Simulation summary

V2Fe3Rh3 (Pmmm) was studied in r²SCAN, where its ratio of absorption cross-section to particle volume for a small sphere suspended in water at wavelengths of 400 to 700 nm equals 7.8 μm²/μm³ and its ratio of absorption cross-section to particle volume for a small sphere suspended in water at wavelengths of 700 to 1350 nm equals 3.1 μm²/μm³.
Within r²SCAN, the dysprosium erbium yttrium nitride DyErY2N4 (P2/m) is found to have an energy offset between the first and second valence bands of 0.00 eV.
Within r²SCAN, the La-Pt-Cu-Sn compound La2Pt3CuSn4 (P-4m2) is found to have a spectral position of the reflectivity minimum of 420 nm and a reflectivity at the dip of 37 %.
Within r2SCAN+rVV10, the rubidium yttrium copper antimonide RbYCu2Sb2 (P-3m1) is found to have a spectral position of the reflectivity minimum of 420 nm and a reflectivity at the dip of 33 %.
La5Si3O (P63/mcm) was studied in r²SCAN, where its absorptive part of the interband relative permittivity at 3 eV equals 12 and its absorptive part of the interband relative permittivity at 5 eV equals 8.7.
Within HSE, the magnesium scandium uranium oxide Mg2ScUO6 (R3) is found to have a maximum absolute site-projected moment within U spheres of 0.89 μB.
Mn6Ge2B (P-62m) was studied in r²SCAN, where its magnetic moment per atom equals 2.09 Bohr magnetons per atom.
Within r²SCAN, the La-Mg-Pt compound LaMg9Pt2 (I41/amd) is found to have an absorptive part of the interband relative permittivity at 3 eV of 8.1 and an absorptive part of the interband relative permittivity at 5 eV of 3.7.
Cs3PuO4(OH)2·3H2O (C2/c) was studied in r²SCAN, where its electron effective mass mn* (density of states) equals 19 m0, its effective density of states at the conduction band edge at 300 K equals 2e+21 cm⁻³, its ΔE to next CB (same spin) equals 0.00 eV, its spin splitting between the conduction band edges equals 0.07 eV, its hole DOS mass mdh equals 26 m0 and its effective density of states for holes at T = 300 K equals 3.2e+21 cm⁻³.
Cu4TeS3 (Pmn21) was studied in r²SCAN, where its density of states at the Fermi level equals 0.69 per eV per atom.
the Ni-Au-In compound Ni3Au2In2 (R-3m) was studied in HSE, where its computed bandgap equals 0.00 eV.
ordered W0.0625Mo0.9375 (Cmmm) was studied in r²SCAN, where its mean atomic volume equals 15.7 Å³ per atom.
the barium magnesium iron oxide Ba3MgFe2O9 (P-3m1) was studied in r2SCAN+U, where its Fe local moment equals 2.98 μB.
Within r2SCAN+rVV10, the cesium lithium americium bromide Cs2LiAmBr6 (Fm-3m) is found to have a Li–Br nearest-neighbor distance of 2.70 Å, an Am–Br nearest-neighbor distance of 2.84 Å and a Cs–Br nearest-neighbor distance of 3.91 Å.
Within r²SCAN, the scandium rhodium zinc boride Sc2Rh5ZnB2 (P4/mbm) is found to have a ρλ figure of merit along the worst transport axis of 25.2 ×10⁻¹⁶ Ω m².
Within r²SCAN, the Ba-Ag-Au-In compound Ba2Ag3AuIn4 (P-4m2) is found to have a density of states at the Fermi level of 0.56 per eV per atom.
AuZnSn2 (R3m) was studied in r²SCAN, where its bare conduction-electron plasma energy Ep equals 8.08 eV, its position of the lowest plasmon resonance equals 12.10 eV, its plasmonic figure of merit −ε′/ε″ at 633 nm equals 0.71, its solar energy absorption of an opaque layer equals 22 %, its visible light transmittance of a 10 nm film equals 15 % and its width of the hyperbolic frequency range equals 0.00 eV.
Within r²SCAN, the niobium ruthenium bismuth arsenide Nb2Ru2BiAs (Pm) is found to have an E_f of -0.35 eV atom⁻¹.
Within r²SCAN, La6Ag5Au (Cmmm) is found to have an average Bader volume of La of 24.5 Å³, an average Bader volume of Ag of 30.2 Å³ and an average Bader volume of Au of 33.0 Å³.
LiAgRhF5 (C2/c) was studied in r²SCAN, where its Li–F nearest-neighbor distance equals 1.85 Å, its Rh–F nearest-neighbor distance equals 1.98 Å and its Ag–F nearest-neighbor distance equals 2.40 Å.
Within r²SCAN, the Sr-Pd-Sn compound Sr2PdSn3 (Cm) is found to have a bandgap calculated with spin–orbit coupling (SOC) of 0.00 eV.
the V-W-Fe compound V4WFe5 (P4/mmm) was studied in r²SCAN, where its intraband plasma frequency equals 4.04 eV, its root mean square (RMS) electron velocity on the Fermi surface equals 3.22 ×10⁵ m/s, its resistivity–mean free path product (ρλ) equals 11.0 ×10⁻¹⁶ Ω m², its minimum plasma energy ħω_p equals 3.09 eV, its maximum plasma frequency equals 4.44 eV and its ρλ product along the best axis equals 9.33 ×10⁻¹⁶ Ω m².
the palladium chromium telluride PdCr3Te8 (R-3m) was studied in r2SCAN+rVV10, where its N_4d(EF) of Pd in states/(eV·Pd atom) equals 0.17, its N_3d(EF) of Cr in states/(eV·Cr atom) equals 0.25, its N_5s(EF) of Te in states/(eV·Te atom) equals 0.008 and its N_5p(EF) of Te in states/(eV·Te atom) equals 0.44.
the tungsten phosphide W3P (I-42m) was studied in r²SCAN, where its absorptive part of the interband relative permittivity at 3 eV equals 21 and its absorptive part of the interband relative permittivity at 5 eV equals 14.